Computed values

1. diamond (C), pair made of an aluminum substitutional and a vacancy, charge -2, spin 1/2, about C2h symmetry, nucleus: C with 4 C at 1.52 to 1.55 Å, 1.52 Å from the atom with the most spin, mean of 4 alike: DD-PBE0 on HSE06 geometries isotropic ¹³C hyperfine coupling a -6.30 MHz, axial ¹³C hyperfine coupling b (A∥ = a + 2b) 0.49 MHz, net spin on the atom (in its Voronoi cell) -0.001 electrons
2. 4H-SiC (space group No. 186), pair made of a magnesium-on-silicon substitution and a phosphorus-on-carbon substitution, 4H polytype, charge +2, spin 3/2, on the quasi-cubic site of C and the quasi-cubic site of Si, about C3v symmetry, nucleus: C with 4 Si at 1.85 to 1.89 Å, 2.97 Å from the atom with the most spin, mean of 6 alike: PBEsol on HSE06 geometries isotropic ¹³C hyperfine coupling a 0.79 MHz, axial ¹³C hyperfine coupling b (A∥ = a + 2b) 0.81 MHz, net spin on the atom (in its Voronoi cell) 0.025 electrons